First-principles data

Calculations on ScTi2Rh2 [I4/mmm] with r2SCAN yield a bulk modulus of 140 GPa.